Simulation summary

Compound & Case & Theory & Remark & Quadrupole coupling C_Q of ¹⁷O [MHz] \\
\hline
InGaZnO4 quenched into the amorphous state at 270 K ps⁻¹ & O atom (bonded to 1 Ga and 3 Zn; 2.67 Å from the defect) at interstitial H (charge +1; as a hydroxyl; nearest metals Zn at 2.5 Å, Zn at 2.5 Å, In at 2.7 Å, Ga at 3.0 Å and Ga at 3.0 Å) & LAK on r2SCAN geometries & such values missed their lab check; a learned potential made the glass & -1.46 \\